Task: estimate the r2SCAN+U result for MnOsO4 (space group P2/c).
Answer: calculated energy gap 0.00 eV

Task: estimate the r2SCANh result for KCaSb (potassium calcium antimonide) (space group Pnma, No. 62).
Answer: net magnetization 0.00 μB/atom

Q: What does r2SCAN give for TiBeP (titanium beryllium phosphide) (space group Pnma, No. 62)?
A: The net magnetization is 0.00 μB/atom.

Q: What does PBEsol give for NaTlSe2 (sodium thallium selenide) (space group I4/mcm, No. 140)?
A: The PBEsol percentage of the other modes' thermal expansion cancelled at 300 K by phonons that stiffen on expansion is 1 %.

Q: What does the RPA on formation and cohesion (on PBEsol's orbitals) give for Sr3MgNb2O9 (strontium magnesium niobium oxide) (space group P-3m1, No. 164)?
A: The RPA formation energy is -3.13 eV/atom.

Task: estimate the r2SCAN result for Sr3Cu2O5 (strontium copper oxide) (space group Immm, No. 71).
Answer: net magnetization 0.00 μB/atom

Task: estimate the r2SCAN result for Pb2CrTaO6 (lead chromium tantalum oxide) (space group Fm-3m, No. 225).
Answer: saturation magnetization 0.00 T

Task: estimate the r2SCAN result for Ba2NH (space group R-3m, No. 166).
Answer: enthalpy of formation -0.67 eV/atom